Crystal; Space group; Theory; Result
ZrTi2N3; Immm; GGA-PBE; average distance from Ti to its 6 nearest neighbors 2.174 Å
La2HfTiO7; Imma; GGA-PBEsol; average distance from Ti to its 6 nearest neighbors 1.987 Å
ordered HfZr₁.₅Ti₀.₅CN₂; Amm2, #38; GGA-PBE; average distance from Ti to its 6 nearest neighbors 2.268 Å
TiIrBr₆; C2/c, #15; rev-vdW-DF2; average distance from Ti to its 6 nearest neighbors 2.581 Å
ordered Zr₀.₂₅Hf₀.₂₅Ti₀.₅N; C2/m, #12; GGA-PBEsol; "average distance from Ti to its 6 nearest neighbors 2.152 Å; average distance from Hf to its 6 nearest neighbors 2.210 Å"
ordered Hf₀.₂₅Ti₀.₇₅O₂; C2/m, #12; GGA-PBEsol; average distance from Ti to its 6 nearest neighbors 1.964 Å
ordered Hf₀.₅Ti₀.₅O₂; P2/c, #13; GGA-PBE; average distance from Ti to its 6 nearest neighbors 1.987 Å
TiSn₂GeO₈; P1̄, #2; GGA-PBEsol; average distance from Ti to its 6 nearest neighbors 1.967 Å
Na₈Ti₃SnO₁₂; C2, #5; GGA-PBEsol; "average distance from Ti to its 6 nearest neighbors 1.996 Å; average distance from Sn to its 6 nearest neighbors 2.087 Å"
ordered Nb₀.₅Ta₀.₅TiO₄; C2/m, #12; GGA-PBEsol; "average distance from Ti to its 6 nearest neighbors 1.986 Å; average distance from Ta to its 6 nearest neighbors 2.009 Å"
Ti₂ZrSe₄Te₂; C2/m, #12; r²SCAN+D3(BJ); average distance from Ti to its 6 nearest neighbors 2.668 Å
HfZrTiCN₂; Amm2, #38; GGA-PBE; average distance from Ti to its 6 nearest neighbors 2.247 Å
Mg₂TiSn₃O₁₀; Cm, #8; DFT-LDA; "average distance from Ti to its 6 nearest neighbors 1.984 Å; average distance from Sn to its 6 nearest neighbors 2.059 Å"
ZrTi₂C₃; Immm, #71; GGA-PBE; average distance from Ti to its 6 nearest neighbors 2.220 Å
Ti₂Sn₃Se₁₀; C2/m, #12; r²SCAN+D3(BJ); average distance from Ti to its 6 nearest neighbors 2.589 Å
TiVWMoS8; Pmm2; PBE+D3(BJ); average distance from Ti to its 6 nearest neighbors 2.413 Å
Mg₂Ti₃SnO₁₀; Cm, #8; DFT-LDA; "average distance from Ti to its 6 nearest neighbors 1.964 Å; average distance from Sn to its 6 nearest neighbors 2.044 Å"